Simulation summary

| Formula | Symmetry | Case | Method | Calculated bandgap [eV] |
|---|---|---|---|---|
| orthorhombic Zr₂I₃Br | No. 31 | - | DFT-HSE06 | 0.79 |
| orthorhombic Be₇Zn₇Se₁₀S₄ | No. 43 | - | DFT-r2SCAN | 3.15 |
| orthorhombic MnAlAs₂O₈ | No. 18 | - | DFT-HSE06 | 3.41 |
| orthorhombic CoYB₂O₆ | No. 60 | no spin | r2SCAN+U | 2.37 |
| orthorhombic CuTiO₅Te | No. 19 | - | r2SCAN+rVV10 | 1.60 |
| monoclinic Zr₅O₃ | No. 5 | - | DFT-r2SCAN | 0.00 |
| monoclinic NbCo₂N₂ | No. 12 | - | r2SCAN+rVV10 | 0.00 |
| monoclinic CoCuNa₂F₆ | No. 14 | - | DFT-HSE06 | 3.75 |